Computed values

r2SCAN gives AgCuO2 [P6_3/mmc, #194] a Cu–O nearest-neighbor distance of 1.99 Å and an Ag–O nearest-neighbor distance of 2.07 Å. r2SCAN predicts that SrCaSn3 [Cmcm] has a distance between nearest tin atoms of 2.84 Å, a Ca–Sn nearest-neighbor distance of 3.24 Å and a Sr–Sn nearest-neighbor distance of 3.59 Å. r2SCAN gives TaWCrMn [F-43m, #216] a Ta–Cr nearest-neighbor distance of 2.62 Å, a Ta–Mn nearest-neighbor distance of 2.62 Å and a W–Cr nearest-neighbor distance of 2.62 Å. r²SCAN+rVV10 predicts that LaSb3 [C2/m, #12] has a distance between nearest antimony atoms of 2.88 Å and a La–Sb nearest-neighbor distance of 3.33 Å. r²SCAN+rVV10 predicts that Tl2GeAs2Te6 [P-3, #147] has an As–Te nearest-neighbor distance of 2.63 Å, a Ge–Te nearest-neighbor distance of 2.79 Å and a Tl–Te nearest-neighbor distance of 3.36 Å. r2SCAN gives ScRu2Al2 [P4/mbm, #127] a Ru–Al nearest-neighbor distance of 2.56 Å and a Sc–Ru nearest-neighbor distance of 2.67 Å. r2SCAN gives PbNp2O8 [C2/m, #12] a Np–O nearest-neighbor distance of 1.80 Å and a Pb–O nearest-neighbor distance of 2.49 Å. r2SCAN predicts that Cm6TeO12 [R-3, #148] has a Te–O nearest-neighbor distance of 1.96 Å and a shortest Cm–O bond length of 2.28 Å. r²SCAN+rVV10 gives C8H6BrIN2O3 [P-1] a C–I nearest-neighbor distance of 2.09 Å. r²SCAN+U gives Cr(PO4)(OH) [P-1, #2] a H–O nearest-neighbor distance of 0.98 Å, a P–O nearest-neighbor distance of 1.52 Å and a Cr–O nearest-neighbor distance of 1.86 Å. r²SCAN+rVV10 gives K2BaPaTe4 [P2/m, #10] a Pa–Te nearest-neighbor distance of 3.07 Å, a Ba–Te nearest-neighbor distance of 3.41 Å and a K–Te nearest-neighbor distance of 3.43 Å. r²SCAN+rVV10 predicts that C3H14F2N2O13S2U2 [P2_1, #4] has a H–O nearest-neighbor distance of 0.97 Å, a N–H nearest-neighbor distance of 1.02 Å, a H–C nearest-neighbor distance of 1.09 Å, an O–S nearest-neighbor distance of 1.46 Å, a U–O nearest-neighbor distance of 1.76 Å and a H–F nearest-neighbor distance of 2.12 Å. r2SCAN predicts that Gd2RuAl3 [P6_3/mmc, #194] has a distance between nearest aluminum atoms of 2.67 Å, a Ru–Al nearest-neighbor distance of 2.69 Å and a Gd–Al nearest-neighbor distance of 3.14 Å. r²SCAN+rVV10 gives C20H22O6 [C2, #5] a H–O nearest-neighbor distance of 0.98 Å, a C–H nearest-neighbor distance of 1.08 Å, a distance between nearest carbon atoms of 1.39 Å and a C–O nearest-neighbor distance of 1.40 Å. r²SCAN+U+rVV10 gives GdCrBr6 [C2] a Cr–Br nearest-neighbor distance of 2.52 Å and a Gd–Br nearest-neighbor distance of 2.81 Å. r2SCAN gives Ba2IrPtGe [P4/nmm, #129] an Ir–Ge nearest-neighbor distance of 2.50 Å and a Ba–Pt nearest-neighbor distance of 3.08 Å. r2SCAN gives Ba2Hg3Pd7O14 [C2/m, #12] a Pd–O nearest-neighbor distance of 1.98 Å, a Hg–O nearest-neighbor distance of 2.03 Å and a Ba–O nearest-neighbor distance of 2.66 Å. r2SCAN gives Li4HoTm3S8 [R-3m, #166] a Tm–S nearest-neighbor distance of 2.69 Å, a Li–S nearest-neighbor distance of 2.70 Å and a Ho–S nearest-neighbor distance of 2.71 Å. r2SCAN gives CmSeCl [Pnma, #62] a shortest Cm–Cl bond length of 2.86 Å and a shortest Cm–Se bond length of 3.00 Å. r2SCAN predicts that Sr3MoN4 [Pbca] has a Mo–N nearest-neighbor distance of 1.85 Å and a Sr–N nearest-neighbor distance of 2.52 Å. r2SCAN gives SrCaCu2As2 [P-3m1, #164] a Cu–As nearest-neighbor distance of 2.43 Å, a Ca–Cu nearest-neighbor distance of 3.10 Å and a Sr–As nearest-neighbor distance of 3.24 Å. r²SCAN+rVV10 gives YGaI4 [C2/m, #12] an Y–I nearest-neighbor distance of 2.97 Å and a Ga–I nearest-neighbor distance of 3.20 Å. r2SCAN predicts that LaY2InC [P4/mmm, #123] has an Y–C nearest-neighbor distance of 2.48 Å, a La–C nearest-neighbor distance of 2.60 Å and a La–In nearest-neighbor distance of 3.51 Å. r²SCAN+rVV10 predicts that C12H10CuN4O11 [P-1, #2] has a Cu–N nearest-neighbor distance of 1.97 Å. r2SCAN gives NdAl3(BO3)4 [C2/c] a B–O nearest-neighbor distance of 1.36 Å, an Al–O nearest-neighbor distance of 1.84 Å and a Nd–O nearest-neighbor distance of 2.37 Å. r2SCAN gives Fr2Pb(NO3)2Cl2 [I4_1/amd, #141] a N–O nearest-neighbor distance of 1.24 Å, a Pb–O nearest-neighbor distance of 2.77 Å, a Pb–Cl nearest-neighbor distance of 2.90 Å and a Fr–O nearest-neighbor distance of 3.23 Å. r2SCAN gives Mn2C [Pnnm, #58] a Mn–C nearest-neighbor distance of 1.97 Å. r2SCAN gives FeNi12Cu3 [P4/mmm, #123] a Fe–Ni nearest-neighbor distance of 2.47 Å, a Ni–Cu nearest-neighbor distance of 2.47 Å and a distance between nearest nickel atoms of 2.47 Å. r²SCAN+rVV10 gives Cs2LaTbS4 [P2/m, #10] a Tb–S nearest-neighbor distance of 2.78 Å, a La–S nearest-neighbor distance of 2.89 Å and a Cs–S nearest-neighbor distance of 3.45 Å. r²SCAN+rVV10 gives Cs4AuIBr2 [P2/m] a Cs–Br nearest-neighbor distance of 3.58 Å, a Cs–Au nearest-neighbor distance of 3.66 Å and a Cs–I nearest-neighbor distance of 3.75 Å. r²SCAN+rVV10 predicts that K2PdPtBr6 [Fm-3m, #225] has a Pt–Br nearest-neighbor distance of 2.55 Å, a Pd–Br nearest-neighbor distance of 2.62 Å and a K–Br nearest-neighbor distance of 3.66 Å. r²SCAN+rVV10 predicts that CsTl2PaBr8 [P2/m, #10] has a Pa–Br nearest-neighbor distance of 2.68 Å, a Tl–Br nearest-neighbor distance of 3.04 Å and a Cs–Br nearest-neighbor distance of 3.69 Å.